## HfCp(NMe2)3 adsorbed on amorphous Si3N4 with 4.3 NH2 and 4.3 NH per nm², coverage 0.86 per nm², intact
r2SCAN+rVV10 results
remark: one small patch, and a learned potential made the glass; the surface is metastable, as it has a lower form
Bader charge on the adsorbate (net, positive for electron loss): 0.00 e
vacuum level shift upon adsorption: 0.20 eV

## SiH₃SiHSiH₃/NbSi₂(101̄2) (Si-terminated)
rev-vdW-DF2 results
remark: some starts fell apart, so it may be short-lived
Bader charge on the adsorbate (net): -0.69 e
work-function difference between the surface with and without the adsorbate, one adsorbate per 1.53 nm²: -0.39 eV
highest adsorbate normal-mode frequency (harmonic approximation): 2176 cm-1

## MoO2 adsorbed on Si-terminated tetragonal MoSi2(112) precovered with 16.9 Si per nm², 1.24 nm² cell
rev-vdW-DF2 results
remark: the surface itself rearranges; the layer rearranges into a lower form than its reference; the layer has a lower arrangement that the search missed
Bader charge on the adsorbate (net): -2.32 e
work function change upon adsorption, ΔΦ: 0.05 eV
highest adsorbate normal-mode frequency (harmonic approximation): 666 cm-1

## CHCHCHCH adsorbed on θ-CuAl₂(001) with Al termination
rev-vdW-DF2 results
Bader charge on the adsorbate (net): -2.82 e
work-function difference between the surface with and without the adsorbate, one adsorbate per 1.46 nm²: -0.10 eV
highest adsorbate normal-mode frequency (harmonic approximation): 2971 cm-1